Crystal & Space group & System & Theory & Result \\
\hline
Al$_{3}$CoRu$_{2}$ & No. 123 & (101) facet, d$_{slab}$ = 11.1 Å & mTASK & calculated E$_{gap}$ 0.0 eV \\
ScZrSi & P4/nmm & - & HSE06 & density of states within about 0.2 eV of the Fermi energy 0.443 states/eV per atom \\